Computed values

| crystal | symmetry | case | functional | remark | result |
|---|---|---|---|---|---|
| monoclinic Zr₂Hf₃Se₁₀ | C2/m, No. 12 | isolated sheet, layer count 1 | MACE-MPA-0+D3(BJ) (machine-learned potential) | - | cleavage energy Ecl 0.43 J/m² |
| orthorhombic Zn₂MnN₃ | Cmc2₁, No. 36 | - | r²SCAN | not the ground state | lattice parameter a 9.453 Å; b-axis length 5.491 Å; c 5.175 Å; mass density 5.631 g/cm³; ⟨dNN⟩ 1.844 Å; separation of the closest pair of atoms 1.742 Å |